AM05 gives ZrSiC$_2$ (P6$_3$mc, No. 186) a calculated electronic band gap of 0.65 eV.

revPBE+D4 gives MgS$_2$ (R$\bar{3}$m, No. 166) (started as C2/m) a calculated lowest direct bandgap of 1.056 eV.

r²SCAN predicts that cadmoselite (cadmium(II) selenide) has a calculated electronic band gap of 1.10 eV. Measurements on CdSe (P63mc) find a band gap of 1.74 eV (hexagonal).

LDA gives Pt$_2$Ni$_2$GeSi (P$\bar{6}$m2, No. 187) a D(E) averaged from about 0.2 eV below to about 0.2 eV above E$_F$ of 0.634 states/eV per atom.

AM05 predicts that rock-salt sodium bromide (Fm$\bar{3}$m, No. 225) (-3.6% biaxial strain in the (001) plane, other dimensions held) has a lowest Γ-point phonon frequency excluding acoustic modes (imaginary reported as negative) of 118.6 cm-1, a mean electronic dielectric constant ε$_∞$ of 2.924, a long-wavelength refractive index n$_∞$ averaged over polarisation directions of 1.710 and an extraordinary minus ordinary refractive index of 0.003. Measurements on unstrained NaBr (B1, Fm-3m) find a refractive index of 1.6412 (at 589 nm). Measurements on unstrained NaBr (NaCl structure, Fm-3m) find an electronic permittivity of 2.62 (square of refractive index).

SevenNet-0 (machine-learned potential) gives GaBAl$_2$N$_4$ (P3m1, No. 156) (remark: without LO-TO splitting) a highest optical phonon frequency at Γ of 1098 cm-1.

PBEsol gives CSi$_3$ (P$\bar{4}$m2, No. 115) a formation energy of 0.24 eV per atom.

Tersoff (force field) gives Ge5Si (P-3m1) (-1% biaxial strain in the (0001) plane) a volume of 21.8 Å^3/atom.